First-principles data

## InNi2O4 (space group Fd-3m)
r2SCAN+U results
interband ε_2 at 0.5 eV: 23
interband ε_2 at 0.75 eV: 8.1
interband ε_2 at 1 eV: 2.8
interband ε_2 at 1.25 eV: 0.72
interband ε_2 at 1.5 eV: 2.6
interband ε_2 at 2 eV: 0.95

## double perovskite TaGaSr2O6 (space group Fm-3m)
r²SCAN results
electron DOS effective mass: 3.6 m_e
conduction-band effective DOS at room temperature: 1.7e+20 cm⁻³
ΔE to next CB: 0.00 eV
effective mass of a hole (m*_h): 1.9 m_e
m_h* (DOS): 5.4 m_e
effective DOS N_v (T = 300 K): 3.1e+20 cm⁻³

## Pd3Ba8P (space group R-3m)
r2SCAN+rVV10 results
number of electrons in occupied 5p states per Ba atom: 6.0
Ba 5p-band center vs. E_F (occupied states): -14.30 eV
number of electrons in occupied 4d states per Pd atom: 9.7
Pd 4d-band center vs. E_F (occupied states): -2.98 eV
number of electrons in occupied 3p states per P atom: 5.0
P 3p-band center vs. E_F (occupied states): -2.03 eV

## ordered Ni3Sn0.5Ge0.5 (space group P4/mmm)
r²SCAN results
mean imaginary part of the interband dielectric function from 800 to 2500 nm: 66